TiW2NbC2 [Pm, #6] by DFT-r2SCAN -> density of states within about 0.2 eV of the Fermi energy 0.363 states/eV per atom, directionally averaged bare plasma frequency 4.095 eV, direction-averaged ρλ 14.73 10⁻¹⁶ Ω m²
Cu3Au-type Ni3Sn, +3% (001) biaxial strain by DFT-HSE06 -> density of states within about 0.2 eV of the Fermi energy 0.384 states/eV per atom, mean magnitude of the group velocity on the Fermi surface 2.409 10⁵ m/s, total energy per atom referenced to zero strain 16.17 meV/atom, mean in-plane stress σ∥ (positive = tensile) 6.328 GPa
InAl3AsSb3 [Cm, #8] by PET-OMat-S (machine-learned potential) -> enthalpy of formation -0.2 eV per atom
Zr2NbMoN4 [Pmm2, #25] by DFT-PBEsol -> intrinsic resistivity at 300 K 44 micro-ohm cm